Sc₄TiSb₅ (I4/mmm), (110) face, slab thickness = 11.5 Å; r²SCAN; surface energy: 0.54 J/m2
Hf₂CoCu (P4/mmm); GGA-PBEsol; volume: 15.6 Å³/atom
MgAl₂HfO₆ (R3); GGA-PBEsol (remark: doubtful); hole mass (harmonic mean over directions): 1.095 m_e
NiRhF6 (R-3); r2SCAN+rVV10; largest spin moment on one atom: 1.792 μB